Calculated properties

crystal  symmetry  theory  result
In2ZrBr6  #14  DFT-HSE06  calculated bandgap 2.58 eV
PH2Cl3  #1  r2SCAN+D3  theoretical density 1.79 g/cm^3
NaTlF4  #141  DFT-HSE06  calculated bandgap 4.12 eV
LiNdSe2  #141  r2SCAN+rVV10  theoretical density 5.12 g/cm^3; signed distance to the hull of all other phases (positive above) 21 meV/atom
CsGeH3  #11  DFT-HSE06  calculated bandgap 3.10 eV
LiCa3RuO6  R-3c  DFT-r2SCAN  formation enthalpy -2.52 eV per atom
Li3Ni4F18  #1  r2SCAN+U  volume 10.3 Å^3/atom
Cs2Rb2OBr2  #139  a learned potential, at 300 K with vibrations, on a structure that the potential relaxed and DFT didn't  vibrationally corrected equilibrium volume at room temperature (machine learning interatomic potential) 38.45 Å^3/atom